DFT results

orthorhombic Mg3CdO4 (magnesium cadmium oxide) [#65]; r2SCAN meta-GGA; hole effective mass along a: 0.53 m₀; hole mass parallel to the c-axis: 2.6 m₀
rhombohedral hafnium(IV) selenide [#166]; r2SCAN+rVV10; effective mass of holes in the a–b plane: 0.25 m₀; hole mass parallel to the c-axis: 2.7 m₀
rhombohedral InGaO3 (indium gallium oxide) [#148]; r2SCAN meta-GGA; effective mass of holes in the a–b plane: 3.1 m₀; hole mass parallel to the c-axis: 2.1 m₀
rhombohedral InAlCr2O6 (indium aluminum chromium oxide) [#146]; r2SCAN+U; effective mass of holes in the a–b plane: 11 m₀; hole mass parallel to the c-axis: 6.0 m₀
RbLi2As [Pmmn]; r2SCAN+rVV10; hole effective mass along a: 0.25 m₀; b-axis hole effective mass: 0.89 m₀; hole mass parallel to the c-axis: 31 m₀
CuSiF6 [P-1]; r2SCAN meta-GGA; hole effective mass at 19° from the normal to the ab plane: 27 m₀
orthorhombic LiVO5Te [#19]; r2SCAN meta-GGA; hole mass parallel to the c-axis: 3.1 m₀; hole effective mass along a: 3.6 m₀; b-axis hole effective mass: 5.8 m₀
monoclinic Cs2NpO10S2 [#14]; r2SCAN meta-GGA; b-axis hole effective mass: 44 m₀
monoclinic Ba6Y2Al4O15 (barium yttrium aluminum oxide) [#13]; r2SCAN meta-GGA; m* of holes at 3° from the c-axis: 2.8 m₀; hole mass 3° off the bc-plane normal: 4.5 m₀; b-axis hole effective mass: 18 m₀
K4V(CN)6 [P21/c]; r2SCAN meta-GGA; m* of holes at 2° from the c-axis: 47 m₀
orthorhombic RbCdHfF7 (rubidium cadmium hafnium fluoride) [#63]; r2SCAN meta-GGA; hole effective mass along a: 14 m₀; b-axis hole effective mass: 14 m₀
triclinic Cs3Ga3V4O16 (cesium gallium vanadium oxide) [#2]; r2SCAN meta-GGA; effective mass of holes at 2° to the b-axis: 7.1 m₀; hole mass 2° off the bc-plane normal: 25 m₀
monoclinic AgMgNiF6 (silver magnesium nickel fluoride) [#15]; r2SCAN+U; hole effective mass at 18° from the normal to the ab plane: 3.1 m₀; b-axis hole effective mass: 3.2 m₀; mh* (18° from a): 4.6 m₀
rhombohedral Na3Tl3HgBr8 (sodium thallium mercury bromide) [#166]; r2SCAN+rVV10; effective mass of holes in the a–b plane: 2.3 m₀; hole mass parallel to the c-axis: 0.40 m₀
K2AuAt [P21/m]; r2SCAN+rVV10; hole mass 15° off the bc-plane normal: 1.0 m₀; m* of holes at 15° from the c-axis: 2.1 m₀; b-axis hole effective mass: 2.7 m₀
triclinic C16H13N3 [#2]; r2SCAN+rVV10; hole effective mass at 18° from the normal to the ab plane: 14 m₀; hole mass along an axis tilted 12° from [1−10]: 31 m₀
orthorhombic RbK2NaH4 (rubidium potassium sodium hydride) [#63]; r2SCAN meta-GGA; b-axis hole effective mass: 3.0 m₀; hole mass parallel to the c-axis: 8.4 m₀; hole effective mass along a: 10 m₀
Lu2Br3 [C2/m]; r2SCAN+rVV10; hole mass along an axis tilted 21° from [101]: 2.0 m₀; b-axis hole effective mass: 6.5 m₀; hole mass along an axis tilted 9° from [10−1]: 19 m₀
rhombohedral AlTiV2O6 (aluminum titanium vanadium oxide) [#146]; r2SCAN+U; effective mass of holes in the a–b plane: 7.2 m₀; hole mass parallel to the c-axis: 41 m₀
rhombohedral NdSb5O12 [#166]; r2SCAN meta-GGA; effective mass of holes in the a–b plane: 1.6 m₀; hole mass parallel to the c-axis: 5.7 m₀
monoclinic InICl2 [#12]; r2SCAN+rVV10; hole mass along an axis tilted 4° from [101]: 0.84 m₀; b-axis hole effective mass: 3.9 m₀; hole mass along an axis tilted 4° from [10−1]: 8.6 m₀
rhombohedral Li3Ho3ZrS8 (lithium holmium zirconium sulfide) [#166]; r2SCAN meta-GGA; effective mass of holes in the a–b plane: 2.3 m₀; hole mass parallel to the c-axis: 0.50 m₀
tetragonal NaTbF4 (sodium terbium fluoride) [#141]; r2SCAN meta-GGA; effective mass of holes in the a–b plane: 4.5 m₀; hole mass parallel to the c-axis: 1.9 m₀
NiMn5(PO4)6 [R3]; r2SCAN+U; effective mass of holes in the a–b plane: 20 m₀; hole mass parallel to the c-axis: 4.4 m₀
monoclinic Cd3PI2Br [#6]; r2SCAN+rVV10; b-axis hole effective mass: 0.23 m₀; hole mass parallel to the c-axis: 1.9 m₀; hole effective mass along a: 4.2 m₀
trigonal NaSmMgCl6 (sodium samarium magnesium chloride) [#163]; r2SCAN+rVV10; effective mass of holes in the a–b plane: 11 m₀; hole mass parallel to the c-axis: 1.0 m₀
monoclinic NpCsSe2F [#11]; r2SCAN+rVV10; b-axis hole effective mass: 1.3 m₀; mh* (9° from a): 12 m₀; hole effective mass at 9° from the normal to the ab plane: 28 m₀
orthorhombic lutetium tungstate [#60]; r2SCAN meta-GGA; hole mass parallel to the c-axis: 29 m₀
trigonal GaInGeF6 [#156]; r2SCAN+rVV10; effective mass of holes in the a–b plane: 5.3 m₀; hole mass parallel to the c-axis: 9.6 m₀
monoclinic ScGa7N8 (scandium gallium nitride) [#8]; r2SCAN meta-GGA; mh* (3° from a): 1.4 m₀; b-axis hole effective mass: 2.0 m₀; hole effective mass at 3° from the normal to the ab plane: 2.2 m₀
rhombohedral CoBa4I2O12 [#166]; r2SCAN meta-GGA; effective mass of holes in the a–b plane: 7.1 m₀
triclinic La6MnBr10 (lanthanum manganese bromide) [#2]; r2SCAN+rVV10; hole mass along an axis tilted 15° from [110]: 2.5 m₀; hole effective mass at 14° from the normal to the ab plane: 3.0 m₀; hole mass along an axis tilted 15° from [1−10]: 3.1 m₀